When Ag on Ga's site in zinc-blende GaP (F-43m) (in its lowest form at each charge) is calculated with DD-r2SCAN (remark: not checked against measurements), the isotropic principal value of the elastic dipole (positive if it expands the crystal) (charge -2, Fermi level at the valence band top) is 3.0 eV.